DFT-LDA run on Mo2N3W (P-6m2), -2% uniaxial strain along [0001] finished: mean density of states in a window of roughly ±0.4 eV centred on EF = 0.436 states/eV per atom
GGA-PBE run on MoSnS3Se (P3m1), on the lattice of VSnS3Se (remark: doubtful) finished: mean density of states in a window of roughly ±0.2 eV centred on EF = 0.194 states/eV per atom
GGA-PBEsol run on BaCl2F2Hg (R-3m) finished: lowest ω_opt(Γ) (< 0 if imaginary) = -118.1 cm^-1
MACE-MPA-0 (machine-learned potential) run on WGeSiO6 (P2) finished: mean atomic volume = 17.5 Å3/atom